EV93 gives the thallium silver hydride Tl3AgH4 (space group Imm2, #44) a median optical transition energy of 3.263 eV.

HSE06 gives the cadmium selenide CdSe (space group P4_2/mnm, #136) a median optical transition energy of 5.998 eV.

HSE06 predicts that InSb2O4Br (space group P4/mmm, #123) has a median optical transition energy of 6.573 eV.

r2SCAN predicts that RhPS (space group P213) has a median optical transition energy of 3.662 eV.